Computed values

Formula, Symmetry, Theory, Result
monoclinic BYF, #12, HSE06, calculated minimum direct energy gap 9.58 eV
orthorhombic La1 N1 O2 Zr1, #62, a fit to the RPA's screening (on r²SCAN's bands), range-separation parameter μ 1.42 Å⁻¹